hexagonal La₂O₃ in P-3m1, no. 164, Cr dopant on a La site, lowest formation energy configuration for each q by DFT-r2SCAN (remark: not checked against measurements) -> relaxation volume (charge 0) -4.3 Å³